{"compound": "V_O complex with 2 N replacing 2 neighboring O, near the a-Al2O3/a-SiO2 interface", "system": "at a depth of 0.6 Å in amorphous Al2O3 from interface 1", "method": "hybrid DFT (HSE06)", "remark": "one site in one model; includes a wider rearrangement of the stack; this method missed its lab check", "transition level above valence band of amorphous Al2O3 (0/-1) [eV]": 4.28}
{"compound": "O interstitial adjacent to the As-terminated In0.5Ga0.5As(001)/Al2O3 interface", "system": "0.2 Å into the In0.5Ga0.5As from interface 1, the upper As-terminated (001) face of In0.5Ga0.5As against Al2O3, bonded to 1 Al + 1 As at charge +2, bonded to 1 Al + 1 As at charge 0", "method": "hybrid DFT (HSE06)", "remark": "one site in one model; one charge is only metastable; includes a wider rearrangement of the stack; this method missed its lab check", "transition level above valence band of amorphous Al2O3 (+2/0) [eV]": 3.93, "transition level below conduction band of amorphous Al2O3 (+2/0) [eV]": 1.51, "transition level above valence band of In0.5Ga0.5As (+1/0) [eV]": -0.21, "transition level below conduction band of In0.5Ga0.5As (+1/0) [eV]": 0.73, "transition level above valence band of amorphous Al2O3 (+1/0) [eV]": 3.86, "transition level below conduction band of amorphous Al2O3 (+1/0) [eV]": 1.58}